Computed values

Calculations on Ba2BeO3 (C2/m) with r²SCAN, of the electrons alone, at long wavelengths yield a double refraction of 0.009 and a RI of 1.905.

With HSE06, of the electrons alone, at long wavelengths, we obtain for SrTa2O6 (Pnma) a double refraction of 0.157 and a RI of 2.045.

With r²SCAN, of the electrons alone, at long wavelengths, we obtain for Ca1 Mg1 O6 Ta1 Y1 (Pc) a double refraction of 0.040 and a RI of 2.000.

With r²SCAN, of the electrons alone, at long wavelengths, we obtain for double perovskite La2MgZrO6 a double refraction of 0.045 and a RI of 2.096.